{"formula": "initially bare Si(111), with adatoms and rest atoms (2×2), after adsorbing 5.2 I per nm²", "case": "removal of one surface atom as SiI(g), 1.53 nm² cell", "xc": "rev-vdW-DF2//r²SCAN+rVV10", "remark": "not checked against measurements; a rebuilt layer, which a real surface needn't reach; an upper bound", "energy required for removal at the least strongly held site found, any ligands being taken from the surface [eV]": 3.80}